Calculated properties

compound & symmetry & case & functional & result & lab value \\
\hline
chalcopyrite copper gallium sulfide & - & - & r²SCAN & hole mass (harmonic mean over directions) 0.453 m_e; shear modulus (Hill average) 38.18 GPa; Young's modulus (Hill average) 99.82 GPa; elastic constant C11 116.6 GPa; elastic constant C12 69.40 GPa & hole mass 0.69 m_e (chalcopyrite) \\
H6Rb3Rh & Fm-3m, cubic & at 1.5 GPa & HSE & lattice constant a 8.566 Å; density 3.861 g/cm³; mean distance to the nearest neighbour 2.036 Å; shortest distance from Rh to its first shell of neighbours 1.657 Å; longest distance from Rh to its first shell of neighbours 1.657 Å; change in volume -5.360 % & - \\